DFT results

an isolated pair of neutral Ti and Sr atoms, lowest electronic state found, relative to the separate atoms by scalar-relativistic r²SCAN (remark: not checked against measurements; r2SCAN's free Ti atom has a configuration that isn't the lowest in CCSD(T)) → interaction energy (2.6 Å apart) -0.308 eV
single gas-phase pair of neutral H and Sb atoms, lowest electronic state found, relative to the separated-atom limit by scalar-relativistic r²SCAN (remark: not checked against measurements) → interaction energy (1.2 Å apart) 1.497 eV, interaction energy (1.3 Å apart) -0.398 eV, interaction energy (1.4 Å apart) -1.558 eV
an isolated pair of neutral Li and Xe atoms, lowest electronic state found, relative to the separate atoms by scalar-relativistic r²SCAN (remark: not checked against measurements) → interaction energy (2.4 Å apart) 0.465 eV, interaction energy (2.6 Å apart) 0.267 eV, interaction energy (2.8 Å apart) 0.165 eV, interaction energy (3 Å apart) 0.107 eV, interaction energy (3.25 Å apart) 0.062 eV, interaction energy (3.5 Å apart) 0.030 eV
Tl + Tl system (two neutral atoms in free space), lowest electronic state found, relative to the separated-atom limit by scalar-relativistic r²SCAN (remark: not checked against measurements) → interaction energy (0.45 Å apart) 8453.0 eV, interaction energy (0.5 Å apart) 5911.8 eV, interaction energy (0.6 Å apart) 3150.3 eV, interaction energy (0.7 Å apart) 1803.3 eV, interaction energy (0.8 Å apart) 1072.0 eV, interaction energy (0.9 Å apart) 658.9 eV
an isolated pair of neutral Ca and Pt atoms, lowest electronic state found, relative to the separate atoms by scalar-relativistic ωB97M-V (remark: not checked against measurements; lacks spin-orbit coupling, which matters here) → interaction energy (1.6 Å apart) 6.011 eV, interaction energy (1.8 Å apart) 0.254 eV, interaction energy (2 Å apart) -2.030 eV
single gas-phase pair of neutral N and Mn atoms, lowest electronic state found, relative to the separated-atom limit by scalar-relativistic CCSD(T) (remark: not checked against measurements) → interaction energy (0.9 Å apart) 31.23 eV, interaction energy (1 Å apart) 16.80 eV, interaction energy (1.1 Å apart) 8.396 eV, interaction energy (1.2 Å apart) 3.476 eV, interaction energy (1.3 Å apart) 0.748 eV, interaction energy (1.4 Å apart) -0.468 eV
an isolated pair of neutral Fe and Ge atoms, lowest electronic state found, relative to the separate atoms by scalar-relativistic LDA (remark: not checked against measurements) → interaction energy (1.2 Å apart) 33.34 eV, interaction energy (1.3 Å apart) 19.48 eV, interaction energy (1.4 Å apart) 10.54 eV, interaction energy (1.5 Å apart) 4.883 eV, interaction energy (1.6 Å apart) 1.307 eV, interaction energy (1.8 Å apart) -2.408 eV
single gas-phase pair of neutral Zn and Sr atoms, lowest electronic state found, relative to the separated-atom limit by scalar-relativistic Hartree-Fock (remark: not checked against measurements) → interaction energy (3.25 Å apart) 0.435 eV, interaction energy (3.5 Å apart) 0.263 eV